DFT results

Crystal	Method	Remark	Result
film of Zr (10-10) on AlN (10-10)	r²SCAN+rVV10 with HSE06 band edges	this method failed a lab check: a barrier's change between two metals on one substrate	electron barrier 2.74 eV; hole barrier 2.91 eV
Co₂Si on top of ZnSe (001)	r²SCAN with HSE06 band edges	this method failed a lab check: a barrier's change between two contacts on one III–V crystal; this method failed a lab check: a barrier's change between two nitrides or other such compounds on Si or Ge	electron barrier 1.43 eV; hole barrier 0.861 eV
Ru₂Si on top of InAlP₂ (110)	r²SCAN with HSE06 band edges	this method failed a lab check: a barrier's change between two contacts on one III–V crystal; this method failed a lab check: a barrier's change between two nitrides or other such compounds on Si or Ge	electron barrier 0.931 eV; hole barrier 1.30 eV
monolayer BiOI on Pb(111)	r²SCAN+rVV10 with HSE06 band edges	this method failed a lab check: a barrier's change between two contacts, against spectra	electron barrier -0.470 eV; hole barrier 2.53 eV
film of RuAl (100) on ZnSe (110)	r²SCAN+rVV10 with HSE06 band edges	this method failed a lab check: a barrier's change between two metals on one substrate	electron barrier 1.18 eV; hole barrier 1.16 eV
GaLaO₃/GaN gate stack	r²SCAN with hybrid band edges	a learned potential made the glass; this method failed a lab check: barrier for electrons	electron barrier 1.24 eV
Cd on CdSe(000-1)	r²SCAN with HSE06 band edges	this method failed a lab check: a barrier's change between two contacts on one III–V crystal; this method failed a lab check: a barrier's change between two nitrides or other such compounds on Si or Ge	electron barrier 0.312 eV; hole barrier 1.10 eV
Hf(0001) on Sc2O3(110) (bixbyite structure)	r²SCAN+rVV10 with HSE06 band edges	-	electron barrier 0.992 eV
single-layer MoTe₂/Mo (110)	r²SCAN+rVV10 with HSE06 band edges	this method failed a lab check: a barrier's change between two contacts, against spectra	electron barrier 0.632 eV; hole barrier 0.744 eV
P6/mmm BaAg5(0001) on Fm-3m MgO(100), fit 2	r²SCAN+rVV10 with HSE06 band edges	this method failed a lab check: a barrier's change between two metals on one substrate	electron barrier 3.29 eV; hole barrier 3.40 eV
Fm-3m Au(110) on Fm-3m Cs2ZrCl6(110), fit 2	r²SCAN+rVV10 with HSE06 band edges	this method failed a lab check: a barrier's change between two metals on one substrate	electron barrier 1.05 eV; hole barrier 3.88 eV
film of Nb₂Se (100) on AlGaN₂ (010) [wurtzite (10-10)]	r²SCAN+rVV10 with HSE06 band edges	this method failed a lab check: a barrier's change between two metals on one substrate	electron barrier 2.17 eV; hole barrier 2.22 eV
film of Al (111) on AlSb (111)B, coincidence cell 3	r²SCAN+rVV10 with HSE06 band edges	this method failed a lab check: a barrier's change between two metals on one substrate	electron barrier 1.32 eV; hole barrier 0.232 eV
single-layer phosphorene/Pt (111)	r²SCAN+rVV10 with HSE06 band edges	the sheet didn't stay whole; this method failed a lab check: a barrier's change between two contacts, against spectra	electron barrier 0.388 eV; hole barrier 1.13 eV
C49-TiSi2 on BP(001)	r²SCAN with HSE06 band edges	this method failed a lab check: a barrier's change between two contacts on one III–V crystal; this method failed a lab check: a barrier's change between two nitrides or other such compounds on Si or Ge	electron barrier 0.942 eV; hole barrier 1.00 eV
film of Ag (100) on KTaO₃ (100)	r²SCAN+rVV10 with HSE06 band edges	this method failed a lab check: a barrier's change between two metals on one substrate	electron barrier 0.302 eV; hole barrier 3.13 eV